Simulation summary

Sb on As's site in zinc-blende GaAs in F-43m (neutral) was studied in HSE06 (partly with r2SCAN force constants) + T-matrix and Boltzmann transport (remark: the same calculation in r2SCAN missed its lab check), where its defect concentration giving ΔκL/κL,0 = −10% at 300 K equals 4.4e+19 cm^-3 and its defect concentration giving ΔκL/κL,0 = −50% at 300 K equals 7.7e+20 cm^-3.

Within r2SCAN+rVV10//rev-vdW-DF2, N2H4* → 2 NH2* on Ru(10-15) (remark: the same calculation in rev-vdW-DF2 missed its lab check) is found to have an activation barrier relative to the adsorbed reactant of 0.39 eV and an ETS relative to the gas-phase reactant of -1.85 eV.

an isolated pair of neutral Mg and Cs atoms (lowest electronic state found, relative to the separate atoms) was studied in scalar-relativistic PBE0 (remark: not checked against measurements), where its interaction potential at an internuclear distance of 0.2 Å equals 11407.5 eV, its interaction potential at an internuclear distance of 0.25 Å equals 7042.7 eV, its interaction potential at an internuclear distance of 0.3 Å equals 4692.2 eV, its interaction potential at an internuclear distance of 0.35 Å equals 3252.9 eV, its interaction potential at an internuclear distance of 0.4 Å equals 2296.9 eV and its interaction potential at an internuclear distance of 0.45 Å equals 1666.0 eV.

Within r2SCAN+rVV10, Cd_Sn in free-standing monolayer 1T-SnS2 (remark: not checked against measurements) is found to have a formation energy when neutral (from hcp Cd and α-Sn) of 2.03 eV.

Within r2SCAN+rVV10//rev-vdW-DF2, the reaction CH3OH* → CH3O* + H* on Rh(111) precovered with 3.0 CH2CHCH2 per nm² (1.01 nm² cell) (remark: the same calculation in rev-vdW-DF2 missed its lab check on clean surfaces' barriers; any barrier to entering the layer is left out; the slab's lower magnetic state isn't used) is found to have an ETS relative to the gas-phase reactant of 0.02 eV.

Within optB88-vdW//r2SCAN+rVV10, a full inhibitor layer of methoxytrimethylsilane (bound by SiMe3(OMe) + H* → SiC3H9* + CH4O) on amorphous SiO2 with 4.1 OH per nm² (1.45 nm² cell, 2.8 molecules per nm²) (remark: r2SCAN+rVV10 missed its lab check on layers' densities and losses; one patch of a glass that a learned potential made; the slab has a lower form; this layer may not form) is found to have a mean reaction energy, ΔE_rxn, per molecule of -0.45 eV and a ΔE_rxn for re-adsorbing the most weakly bound molecule of -0.20 eV.

polar orthorhombic (Pca21) Hf0.5Zr0.5O2 with Sr on 3.12% of the cation sites and compensating vacancies on 1.56% of the O sites ((001) film at -1% biaxial strain, one quasi-random Zr16Hf15SrO63 cell) was studied in r2SCAN+rVV10 (remark: not checked against measurements), where its a lattice parameter equals 5.209 Å, its b lattice parameter equals 4.996 Å and its cell parameter c equals 5.120 Å.

a shorted capacitor of tetragonal (P4mm) BaTiO3 (001) between Ru-ended RuAl(001) electrodes (16 cation planes thick, ending in TiO2 below and BaO above, CsCl-type RuAl strained to fit the film, abrupt single-domain model) was studied in r2SCAN+rVV10 (remark: not checked against measurements; the electrode is strained by up to 5.9%; carriers spilled into the film in r2SCAN+rVV10, so barriers and fields reflect a pinned band edge, not the interface), where its up-minus-down polarization difference in n-type SBH, averaged over both electrodes equals 0.30 eV and its V_top for equally stable P↑ and P↓ states (first order) equals -0.29 V.